When the reaction Zn-O + NH3 → Zn-NH2 + H-O of one molecule with one Zn-O bond in amorphous ZnSnO3 network (at the TS, attacked Zn[4O] on a representative 1.91 Å bond, leaving O[2Zn, 1Sn] at 103° and 117° to the bond) is calculated with r2SCAN+rVV10 (remark: a learned potential made the glass; other bonds change too), the imaginary frequency (rest of the glass fixed) is 472 1/cm, the separation between the Zn under attack and the departing O is 3.60 Å, the d(Zn–N) between the attacked atom and the N from the molecule is 2.00 Å, the internuclear distance r from the transferred H to the N of the attacking molecule is 1.20 Å and the separation between the departing oxygen and the hydrogen being transferred is 1.26 Å.
We ran r2SCAN+rVV10 on the reaction Si-O + NH3 → Si-NH2 + H-O of one molecule with one Si-O bond in amorphous TiSi2O6 network (transition structure for scission of a representative 1.63 Å bond in a 126° Si–O–Si bridge, target Si bound to 4 O, departing O to 2 Si) (remark: a learned potential made the glass; other bonds change too) and found that its imaginary frequency (rest of the glass fixed) is 605 1/cm, its separation between the Si under attack and the departing O is 2.05 Å, its d(Si–N) between the attacked atom and the N from the molecule is 1.84 Å, its internuclear distance r from the transferred H to the N of the attacking molecule is 1.33 Å and its separation between the departing oxygen and the hydrogen being transferred is 1.14 Å.
When the reaction Si-O + H2S → Si-SH + H-O of one molecule with one Si-O bond in amorphous Si-O-C network in which 9% of the atoms are C and none are H (model stoichiometry Si42C10O64) (saddle-point configuration for one bond chosen for a low-lying TS, originally 1.68 Å long, with target Si attached to 3 O and 1 C and departing O to 2 Si at 125° relative to the bond) is calculated with r2SCAN+rVV10 (remark: the glass is a bond-switching model), the imaginary frequency (rest of the glass fixed) is 749 1/cm, the separation between the Si under attack and the departing O is 1.97 Å, the d(Si–S) between the attacked atom and the S from the molecule is 2.46 Å, the internuclear distance r from the transferred H to the S of the attacking molecule is 1.53 Å and the separation between the departing oxygen and the hydrogen being transferred is 1.31 Å.
When the reaction Ge-S + H2S → Ge-SH + H-S of one molecule with one Ge-S bond in amorphous GeS2 network (transition structure for scission of a representative 2.26 Å bond in a 82° Ge–S–Ge bridge, target Ge bound to 4 S, departing S to 2 Ge) is calculated with r2SCAN+rVV10 (remark: a learned potential made the glass), the imaginary frequency (rest of the glass fixed) is 129 1/cm, the separation between the Ge under attack and the departing S is 2.91 Å, the d(Ge–S) between the attacked atom and the S from the molecule is 2.36 Å, the internuclear distance r from the transferred H to the S of the attacking molecule is 1.39 Å and the separation between the departing sulfur and the hydrogen being transferred is 2.11 Å.